Simulation summary

added oxygen atom in amorphous ZrB$_2$, average over simulation cells
functional: r2SCAN meta-GGA
remark: not checked against measurements; a most stable site has a host atom moved to another place, and a lower one may have been missed; a cell of the glass isn't fully settled; the settled glass's own saddles weren't calculated, which makes the barrier unsure; a learned potential made the glass
ZPE correction to the diffusion activation energy: -0.01 eV

added carbon atom in amorphous Al$_{60}$Ti$_{40}$, average over simulation cells
functional: r2SCAN meta-GGA
remark: not checked against measurements; a learned potential made the glass
ZPE correction to the diffusion activation energy: -0.03 eV